Simulation summary

compound, symmetry, case, functional, result
Pb4S7, C2, -, HSE06, computed minimum direct band gap 1.65 eV
GaVO4, #12, -, r2SCAN+U, "optical dielectric constant 5.08; lowest optic-mode frequency ω_opt,min 98 1/cm; highest zone-centre phonon wavenumber with the longitudinal-optical (LO) correction 1058 1/cm; refractive index for light polarised along the slowest principal axis 2.43; largest principal component of the Born dynamical charge on vanadium 7.78 e"
stannite-type Cu2ZnSiTe4, -, "temperature: 900, bands: hse06, carriers: electrons, doping: 19", strained cells' stresses (r2SCAN), longitudinal elastic constant c_l (input to AMSET) 94 GPa
CaI2Cl4, #74, -, HSEsol, computed minimum direct band gap 2.34 eV; computed fundamental gap including spin–orbit effects 2.20 eV; ρ_calc 2.96 g cm⁻³; E_hull (compound itself excluded from the hull) 75 meV per atom